Calculated properties

zinc-blende gallium phosphide in F-43m, neutral P-site vacancy, 32-atom cell, P-rich by revPBE (remark: doubtful: it includes the strain energy of another functional's geometry) -> formation energy 3.31 eV
Sb4AsTe4Br, neutral Te-site vacancy (site 2 of 4) in a sheet, 20-atom cell, from the pure elements by PET-OMat-S+D3(BJ) (machine-learned potential) -> formation energy 1.26 eV
In2NAs in R3m, neutral As interstitial, 28-atom cell, from the pure elements by PET-OMAD-S (machine-learned potential) -> formation energy 1.40 eV
trigonal Al3AsSb2 in P3m1, neutral Al on the Sb site (site 1 of 4), 48-atom cell, from the pure elements by r²SCAN (remark: doubtful: it includes the strain energy of another functional's geometry) -> formation energy 2.40 eV
trigonal NiFeMn in P3m1, neutral Fe on the Mn site, 27-atom cell, from the pure elements by PET-OMat-S (machine-learned potential) -> formation energy 0.05 eV
spinel CdCr2Se4 in Fd-3m, neutral Cd vacancy, 28-atom cell, from the pure elements by r²SCAN -> formation energy 2.45 eV
tetragonal Ti4CN3 in P4/mmm, neutral Ti-site vacancy (next to 4 C and 2 N), 32-atom cell, from the pure elements by LAK (remark: doubtful: it includes the strain energy of another functional's geometry) -> formation energy 4.87 eV
tetragonal ScMgKN2 in P-4m2, neutral Mg-site vacancy, 40-atom cell, from the pure elements by GGA-PBEsol -> formation energy 4.54 eV
hexagonal TiLi8O6 in P63cm, neutral O-site vacancy (next to 4 Li and 1 Ti), 30-atom cell, from the pure elements by GGA-PBE (remark: doubtful: it includes the strain energy of another functional's geometry) -> formation energy 6.26 eV
trigonal Ta6C2N in P312, neutral C-site vacancy (site 1 of 2), 27-atom cell, from the pure elements by GGA-PBE (remark: doubtful: it includes the strain energy of another functional's geometry) -> formation energy 2.51 eV
monoclinic ordered Mg0.25Zn0.75O in Pm, neutral O-site vacancy (site 1 of 4), 32-atom cell, from the pure elements by GGA-PBEsol -> formation energy 4.30 eV
orthorhombic PbSiGe2 in Pmn21, neutral Ge-site vacancy (next to 1 Pb and 3 Si), 32-atom cell, from the pure elements by r²SCAN -> formation energy 1.73 eV
trigonal ordered AlP0.5As0.5 in P3m1, neutral As on the P site, under +1.2% of biaxial strain in the (0001) plane, 36-atom cell, from the pure elements by GGA-PBE -> formation energy 0.22 eV
orthorhombic AlInPSb in Pmm2, neutral P on the In site, 32-atom cell, from the pure elements by MACE-MPA-0+D3(BJ) (machine-learned potential) -> formation energy 1.51 eV
hexagonal Cu2ScN2Cl in P-6m2, neutral N-site vacancy, 24-atom cell, from the pure elements by r²SCAN (remark: doubtful: it includes the strain energy of another functional's geometry) -> formation energy -1.14 eV
tetragonal AlNaSi in P4/nmm, neutral O interstitial, 24-atom cell, from the pure elements by GGA-PBEsol -> formation energy -3.28 eV
tetragonal ordered GaP0.5Sb0.5 in P-4m2, neutral Sb on the P site, 32-atom cell, from the pure elements by GGA-PBE -> formation energy 0.31 eV
cubic AlRu3 in Fm-3m, neutral Al-site vacancy, 32-atom cell, Al-rich by PET-OMat-S (machine-learned potential) -> formation energy 2.96 eV
Li2In2SeS3 in C2, neutral Se vacancy, 48-atom cell, from the pure elements by GGA-PBEsol -> formation energy 1.97 eV
ScGaAl2N4 in P3m1, neutral Al-on-Ga antisite, 32-atom cell, from the pure elements by LDA (remark: doubtful: it includes the strain energy of another functional's geometry) -> formation energy -1.87 eV
cadmium bromide, neutral Cd-site vacancy in a sheet, 36-atom cell, Br-rich by GGA-PBEsol (remark: doubtful: it includes the strain energy of another functional's geometry) -> formation energy 1.76 eV
monoclinic heptascandium decachloride in C2/m, neutral H interstitial, 51-atom cell, Cl-rich by vdW-DF-C09 (remark: doubtful: it includes the strain energy of another functional's geometry) -> formation energy -1.34 eV
rhombohedral ScBiSTe2 in R3m, neutral Te on the Bi site (site 2 of 2), 30-atom cell, from the pure elements by LDA (remark: doubtful: it includes the strain energy of another functional's geometry) -> formation energy 0.93 eV
Sn3Se2Te in P-3m1, neutral Se vacancy, 24-atom cell, from the pure elements by GGA-PBEsol -> formation energy 2.20 eV